First-principles data

[r²SCAN] ordered Hf0.5Zr0.5O2 (Pc, No. 7), substitutional N impurity at the O site, C1-symmetry defect of charge +2 at a 3-fold coordinated oxygen site, polar orthorhombic structure with alternating (001) layers of hafnium and zirconium: bond length r(N–O) in the defect centre = 1.400 angstrom, total spin moment m_spin = 1 μB
[DD-r2SCAN + one-dimensional multiphonon theory with HSE06 coupling] wurtzite gallium(III) nitride (P6_3mc, No. 186), substitutional Li impurity at the Ga site next to a substitutional Mg impurity at the Ga site, spin-polarized, total moment 1 μB at charge state 0 and 2 μB at charge state -1, not the lowest-energy structure but a metastable one at charge state 0 (remark: may be a broken-symmetry spin state; the carrier changes its orbital on the way; from an extrapolated curve; near or past the s-wave limit, so it only shows fast capture; such values missed their lab check badly, and real capture can be far faster): direct multiphonon hole capture cross-section at 300 K, charge state -1 = 9.8e-13 cm²
[harmonic transition-state theory on optB88-vdW//rev-vdW-DF2] reaction MoCp2* → Mo(Cp)* + (Cp)* on Si-terminated Mo5Si3(110) (remark: the same calculation in rev-vdW-DF2 missed its lab check on barriers; the barrier may be far too high, as the path may not begin at the reactant's lowest pose; the saddle is mainly another motion than the bond's breaking): log10(k_f/s⁻¹) at 200 °C = 2.6, log10(k_f/s⁻¹) at 300 °C = 4.6, log10(k_f/s⁻¹) at 400 °C = 6.0, log10(k_rev/s⁻¹) at 300 °C, per site at unit coverages = 0.2
[optB86b-vdW] antiparallel (AP) GaSe-type AlSe on SnS2, stacked AbC AccA from bottom to top, registry given bottom first, anions in caps, strained to a shared lattice constant a (remark: not checked against measurements): valence-band maximum (VBM) vs. vacuum above the slab = -5.980 eV, conduction-band minimum (CBM) measured from the upper-surface vacuum level = -5.291 eV
[r2SCAN+rVV10//rev-vdW-DF2] the reaction Al(CH3CH(CH2)CH3)* + H* → Al* + CH3CH(CH3)CH3* on Al-terminated Ni2Al3(10-11) (remark: the same calculation in rev-vdW-DF2 missed its lab check): E_act vs. separately adsorbed reactants = 1.91 eV
[optB88-vdW//rev-vdW-DF2] the reaction CH3OH* → CH3O* + H* on Ru(0001) precovered with 1.3 (Cp) per nm², 1.59 nm² cell (remark: the same calculation in rev-vdW-DF2 missed its lab check on clean surfaces' barriers; any barrier to entering the layer is left out): E_TS relative to the gas-phase reactant = -0.06 eV
[rev-vdW-DF2] RhCl2(ads) → RhCl(ads) + Cl(ads) on Rh(211) at a P precoverage of 3.7 nm⁻², surface cell area 1.07 nm² (remark: this method puts whole depositions too far uphill): energy change of the surface reaction, each species adsorbed on its own = -0.43 eV
[PBEsol ΔSCF on r2SCAN+rVV10 geometries] hydroxylated α-Al2O3(0001) surface with 15.3 bridging OH groups per nm², O atom (in a molecule with no bond to the surface; bonded to C; one of 3 alike) of intact adsorbed tricarbonyl(1,3-cyclohexadiene)ruthenium, 0.73 nm⁻² coverage (remark: not checked against measurements): core-level O 1s binding-energy shift (relative to O bonded to C in gaseous Ru(chd)(CO)3) = -0.92 eV
[r²SCAN] orthorhombic zirconium disilicide (Cmcm, No. 63), S bound to the Si vacancy, energetically most favorable Si site, S adjacent to 8 Si and 4 Zr, including the cost of creating the vacancy, H2S as S source with H2 as by-product, elemental Si reference (remark: not checked against measurements): E_sol (no ZPE) = 0.56 eV, ZPE-corrected solution energy = 0.46 eV
[harmonic transition-state theory on optB88-vdW//rev-vdW-DF2] dissociation of adsorbed HCOOH into adsorbed COOH and H on CH2CHCH2-precovered Ir(211) (1.8 CH2CHCH2 per nm²), surface cell area 1.09 nm² (remark: the same calculation in rev-vdW-DF2 missed its lab check on clean surfaces' barriers): log10(k_f/s⁻¹) at 200 °C = 11.2, log10(k_f/s⁻¹) at 300 °C = 11.5, log10(k_f/s⁻¹) at 400 °C = 11.7, log10(k_rev/s⁻¹) at 300 °C, per site at unit coverages = 2.7
[HSE06+rVV10 on r2SCAN+rVV10 geometries] one Ga atom on free-standing monolayer 1H-MoS2 with three empty S columns about one ring, where it lands, in a periodic sheet of 75 atoms: top filled electronic level, measured from the vacuum level on the side where the atom sits = -5.86 eV, E_LUMO − E_vac (atom side) = -4.91 eV
[HSE06] beta-gallium(III) oxide, substitutional Mg impurity at the Ga site next to a substitutional Si impurity at the Ga site, ground-state structure at each charge state q (remark: the supercell may bias an open shell's anisotropy; not checked against measurements): variation in defect formation energy with Fermi level at the top of the valence band, charge state +1, isotropic volume change of -1.5% = -14 meV, variation in defect formation energy with Fermi level at the top of the valence band, charge state +1, isotropic volume change of +1.5% = 7 meV, change in defect formation energy at -2% biaxial strain in the (001) plane for charge state +1, with the Fermi level at the VBM = -8 meV, change in defect formation energy at +2% biaxial strain in the (001) plane for charge state +1, with the Fermi level at the VBM = 86 meV, ΔE_f (q = +1, E_F = E_VBM) at -1% strain under uniaxial stress along [100] = 7 meV, ΔE_f (q = +1, E_F = E_VBM) at +1% strain under uniaxial stress along [100] = -6 meV
[HSE06 on r2SCAN geometries] a-InGaZnO (In:Ga:Zn = 1:3:6), Zn atom (neighbours O at 1.94, 1.96, 2.03 and 2.08 Å; nearest metal Zn at 2.90 Å; 4.67 Å from the defect) at an O vacancy holding one H (charge 0; as H on metal; the missing O was bonded to 3 In and 1 Zn; nearest metals Zn at 2.3 Å, In at 2.3 Å, In at 2.3 Å, In at 2.6 Å and In at 3.0 Å) (remark: not checked against measurements; a learned potential made the glass; it may ionize in a larger cell; the isotropic part lacks core polarization; this form is never the stable one in HSE06): isotropic part of the ⁶⁷Zn hyperfine interaction = 44.5 MHz, smallest-magnitude ⁶⁷Zn A-tensor principal component = 43.2 MHz, intermediate-magnitude ⁶⁷Zn A-tensor principal component = 43.6 MHz, principal ⁶⁷Zn hyperfine coupling constant of largest magnitude = 46.5 MHz
[rev-vdW-DF2 with HSE06 band edges] Al4Sb3As (P-43m), interstitial Mg, an ordered alloy, with the pure elements as reservoirs (remark: a lower state may be missing; not checked against measurements): defect formation enthalpy with the Fermi energy at midgap = 0.74 eV, most stable charge state with the Fermi level at midgap = 2 e
[r²SCAN] Σ7 (111) twist GB in fcc Cu containing Ta, substitutional solute on the Cu site, 2.58 atoms nm⁻² (remark: the solute changed the boundary's structure): smallest distance between an tantalum atom and any copper atom = 2.42 angstrom, Bader charge of the Ta solute = 1.25 e, change in grain boundary normal expansion with respect to the clean boundary = 0.10 angstrom
[RPBE ΔSCF on r2SCAN+rVV10 geometries] fully NH-covered TiN(111), with NH on the N sites that continue the bulk lattice, Cl atom (in Cl2Ti; bonded to Ti; accepting an H bond from N; one of 2 alike) of the adsorbed product of the step N-TiCl3* + H → N-TiCl2* + HCl (earlier: TiCl4 binds at N-H and loses Cl as HCl), 1.08 nm⁻² coverage (remark: its lab check passed, but had no case like this; an idealized termination; the product may have lower forms): E_B(Cl 2p3/2) (E_F = 0, calibrated to one experimental line) = 198.32 eV
[r2SCAN molecular dynamics] Si0.5Ge0.5(100)-(2×1), with one H on each dimer atom, then modified (added O: 6.5 per nm²), recoil ejection of SiO from the surface, kick along the outward normal to the group SiO as a whole with ligands that it shared with its neighbours, which has 1 Si-Ge, 2 Si-O and 1 O-Si bonds to the surface and whose Si lies 2.45 Å below the highest atom, 1.22 nm² cell at 0 K, one trajectory after a recoil of 17.73 eV: m(SiO) within the atomic spheres at t = 80.94 fs = 0.00 μB, m(SiO) within the atomic spheres at t = 103.4 fs = 0.00 μB, m(SiO) within the atomic spheres at t = 125.9 fs = 0.00 μB
[harmonic transition-state theory on optB88-vdW//rev-vdW-DF2] the reaction Hf(cyclo[C(CH2)CHCHCHCH])(MeCp)* → Hf(MeCp)* + cyclo[C(CH2)CHCHCHCH]* on Si-terminated HfSi(210) (axes b < c < a) (remark: the same calculation in rev-vdW-DF2 missed its lab check on barriers; an adsorbate's ring lies on the surface, and has nearly left its metal): log10(k_f/s⁻¹) at 200 °C = 5.0, log10(k_f/s⁻¹) at 300 °C = 6.5, log10(k_f/s⁻¹) at 400 °C = 7.6
[DLPNO-CCSD(T)/CBS//B3LYP-D4 plus ωB97M-V/SMD solvation] aqueous cleavage of the Si-Si bond of Si(OH)3-SiH2PH2 (a cluster model of phosphorus-doped silicon) by water, neat H₂O, associative path, 3 added explicit H₂O (remark: this method missed its lab check): activation free energy at 25 °C (largest rise from the reactants or any earlier minimum) = 107.7 kJ/mol, per-bond log10 TST rate (rate in s⁻¹) in water alone at T = 25 °C = -6.1
[HSE06 ΔSCF on r2SCAN geometries] 2H-molybdenum disulphide (P6_3/mmc, No. 194), substitutional C impurity at the S site next to a substitutional W impurity at the Mo site, 2H polytype, at the measured lattice, charge 0, atom: Mo with 1 C at 2.02 Å and 5 S at 2.41 to 2.44 Å, 2.0 Å from the defect (remark: such values missed their lab check, which had only other elements): Mo 3d core-electron binding energy shift (ΔCEBE) relative to the pristine lattice = -0.16 eV
[rev-vdW-DF2//r2SCAN+rVV10] (0001)-oriented beta-Si3N4 with surface concentrations of 6.0 NH2/nm2 and 6.0 NH/nm2, reaction N-H* + Si(NCO)4 → N-Si(NCO)3* + HNCO (first ligand exchange), 1.50 nm² supercell (remark: r2SCAN+rVV10 missed its lab check on barriers): activation energy from the adsorbed state = 0.28 eV, transition-state energy relative to the separated reactants = -0.29 eV, E(TS) − E(adsorbed products) = 0.60 eV, maximum rise in energy from any state to a later one on the full reaction and desorption profile = 0.42 eV
[PBEsol on rescaled r2SCAN geometries] cubic AlIr (Pm-3m, No. 221), I bound to the Al vacancy, I coordinated by 8 Ir and 6 Al (remark: not checked against measurements; the real crystal is probably full of vacancies, unlike this ideal one; the small cell strains the interstitial, raising its energy): binding energy E_b between the vacancy and the I interstitial (zero-point vibrations omitted, positive if binding is favourable) = 7.40 eV, trapping energy of interstitial iodine at the vacancy (positive if trapping is favourable, including r2SCAN zero-point energy) = 7.42 eV
[r2SCAN ΔSCF on HSE06 geometries] Si2N2O on Si(001), Si atom (bonded to 1 O at 1.66 Å and 3 Si at 2.41 to 2.47 Å; 1.4 Å from the defect's centre; 0.6 Å into the Si from the interface) at an O vacancy (charge 0; 0.1 Å into the Si from the interface) in a stack (remark: atoms' shifts narrowly missed their lab check; one small model of the interface; the frozen core made Si's shifts 12% too large in test molecules): ΔE_B(Si 2p) referenced to the mean E_B inside the Si without the defect = 1.54 eV
[HSE06 on r2SCAN geometries] amorphous indium-gallium oxide (1:2 In:Ga), Ga atom (bonded to 4 O; 3.92 Å from the defect) at an O vacancy (charge +2; the missing O was bonded to 1 In and 2 Ga; nearest metals Ga at 2.0 Å, Ga at 2.1 Å, In at 2.2 Å, Ga at 3.3 Å and Ga at 3.5 Å) (remark: such values missed their lab check; a learned potential made the glass; the sign means little, as η is near 1): gallium-71 quadrupolar coupling C_Q = -13.3 MHz